When the reaction OMe* + H* → MeOH (ligand's removal by adsorbed hydrogen; following MeOH → OMe* + H*) on bare Co(0001) (0.84 nm² cell) is calculated with r²SCAN+rVV10 (remark: not checked against measurements), the reaction energy ΔEr to the isolated products is 1.67 eV, the surface reaction energy excluding product desorption is 0.97 eV and the ΔE_des of the gaseous product is 0.69 eV.
We ran DFT-PBEsol on the TaC(100)-supported Mn_3 cluster (bare support) (lowest-energy isomer identified, without surface reaction) (remark: the same calculation in r2SCAN+rVV10 missed its lab check; its magnetic state differs between methods) and found that its binding energy per atom relative to isolated adatoms (positive = bound) is 0.66 eV, its detachment energy of one atom to an isolated adatom is 0.88 eV and its binding energy per atom relative to free atoms (positive = bound) is 3.27 eV.
We ran hybrid DFT (HSE06) on the complex formed by a hafnium dopant on a lanthanum site and the oxygen vacancy (Hf_La–V_O) in hexagonal lanthanum sesquioxide (P-3m1) (lowest-energy configuration for each charge state) (remark: the supercell may bias an open shell's anisotropy; not checked against measurements) and found that its gradient of formation energy against tensile biaxial strain, (001) plane, charge +2, p-type limit (EF at VBM) is 212 meV/%, its minimum ∂E_form/∂ε over orientations, uniaxial tension along [100] with lateral relaxation, charge state +2, Fermi level at Ev is 35 meV/% and its strain coefficient of the formation energy (tension positive) for uniaxial loading along [100] with free lateral relaxation, most positive over orientations, charge +2, Fermi level at EV is 38 meV/%.
We ran LAK on r²SCAN geometries on an In atom (bonded to 6 O at 2.11 to 2.55 Å) in In-Zn-O in the amorphous phase (In:Zn at. ratio 1:3) (defect-free, melt-quenched sample 7) (remark: such values missed their lab check, which had only other elements; a learned potential made the glass) and found that its ¹¹⁵In C_Q is 306 MHz.
We ran HSE06 ΔSCF on r²SCAN geometries on the complex formed by a fluorine dopant on a sulfur site and an oxygen dopant on a sulfur site (F_S–O_S) in 2H-moly disulfide (2H polytype, at the measured lattice, charge -1, atom: O with 3 Mo at 1.99 to 2.06 Å and 1 F at 2.55 Å, part of the defect) (remark: such values missed their lab check) and found that its O 1s XPS chemical shift vs. O on the S site (q = 0) is -0.32 eV.
When cleavage on the (01-12) plane of SiO2 (P3121) (α-quartz structure, cut between atomic planes 0.23 Å apart, with O outermost on one side and Si on the other) is calculated with DFT (r2SCAN) (remark: the indices depend on the axes' setting, which may be turned 180° about c from the usual one), the decohesion stress at 0.15 Å opening without atomic relaxation is 29.1 GPa, the decohesion stress at 0.3 Å opening without atomic relaxation is 44.8 GPa, the decohesion stress at 0.45 Å opening without atomic relaxation is 51.8 GPa, the decohesion stress at 0.6 Å opening without atomic relaxation is 53.5 GPa, the decohesion stress at 0.8 Å opening without atomic relaxation is 50.8 GPa and the decohesion stress at 1.05 Å opening without atomic relaxation is 43.2 GPa.
When an O atom (bonded to 4 Zn; 2.51 Å from the defect) at interstitial H (charge +1; as a hydroxyl; nearest metals Ga at 2.2 Å, Zn at 2.3 Å, Zn at 2.3 Å, Zn at 2.7 Å and Zn at 2.8 Å) in non-crystalline In–Ga–Zn oxide with [In]:[Ga]:[Zn] = 1:3:6 is calculated with LAK on r²SCAN geometries (remark: such values missed their lab check; a learned potential made the glass; includes a lasting rearrangement of the glass), the ¹⁷O NMR quadrupolar coupling parameter C_Q is 1.42 MHz.
When interstitial Co in diamond cubic Si (Fd-3m) (charge 0, spin 1/2, about D3d symmetry, nucleus: Co with 6 Si at 2.33 Å, part of the defect and with the most spin) is calculated with hybrid DFT (HSE06) (remark: not HSE06's ground state), the site spin magnetisation (Voronoi-cell integration) is 1.196 electrons, the atomic s spin population ρs (PAW sphere) is 0.022 electrons, the spin-up minus spin-down p occupation in the atom's PAW sphere is 0.004 electrons and the d contribution to the site's PAW-sphere spin magnetisation is 1.122 electrons.